Simulation summary

| crystal | space group | functional | remark | result |
|---|---|---|---|---|
| CoTa4Si | P4/nbm | r2SCAN meta-GGA | the magnetic order is undecided | maximum local moment m_max 0.45 μB; saturation magnetic polarisation J_s 0.00 T; magnitude of the spin polarisation of the Fermi-level density of states 0.00 %; energetic preference for ferromagnetism over the lowest-lying alternative ordering -1 meV per magnetic atom |
| CuAg2F8 | P21/c | r2SCAN meta-GGA | - | maximum local moment m_max 0.92 μB; saturation magnetic polarisation J_s 0.08 T; energetic preference for ferromagnetism over the lowest-lying alternative ordering 12 meV per magnetic atom |